{"compound": "amorphous InGaZnO4 (a-InGaZnO4)", "system": "In atom (bonded to 6 O; 3.36 Å from the defect) at an O vacancy holding two H (charge 0; as two H on metals; the missing O was bonded to 3 In and 1 Ga; nearest metals Ga at 1.7 Å, In at 2.1 Å, In at 2.3 Å, In at 2.6 Å and Zn at 3.4 Å)", "method": "HSE06 on r2SCAN geometries", "remark": "such values missed their lab check, which had only other elements; a learned potential made the glass", "quadrupole coupling constant C_Q of ¹¹⁵In [MHz]": 257}